CaInMoF6 (P-31c) / r²SCAN+U / other spins edge below the valence band top: 0.51 eV / other spins edge above the conduction band bottom: 0.21 eV
KYMgCl6 (P-31c, no. 163) / r²SCAN+rVV10 / energy above hull: 19 meV/atom / cohesive energy: 4.13 eV/atom / density: 2.37 g/cm³
KTlCu2Cl4 (I222, no. 23) / r²SCAN+rVV10 / electron mass (along c): 2.1 m_e / electron mass (along b): 2.8 m_e / electron mass (along a): 3.2 m_e
Hf4PdC3 (R-3m, no. 166) / DFT-r2SCAN / reflectance (450 nm): 43 % / reflectance (550 nm): 46 % / reflectance (633 nm): 51 % / reflectance (650 nm): 52 %